Calculated properties

Calculations on Ga2ScPO7 in Cm, #8 with GGA-PBEsol (remark: doubtful: it includes the strain energy of another functional's geometry) yield an enthalpy of mixing ΔH_mix from the R3m end members Ga3PO7 and Sc3PO7 of -2.032 meV atom⁻¹.